Computed values

We ran HSEsol on the (11-20) surface of AgIn2Ni2 (P3m1, No. 156) (8.6 Å thick) and found that its vacuum work function is 4.4 eV.